Computed values

In5GaS8 (I-4) | MACE-MPA-0 (machine-learned potential) (remark: without LO-TO splitting) | maximum zone-center phonon frequency (no LO-TO splitting) 290 cm-1
TiNiSi3 (Cmmm) | HSE06 (remark: without LO-TO splitting) | maximum zone-center phonon frequency (no LO-TO splitting) 547 cm-1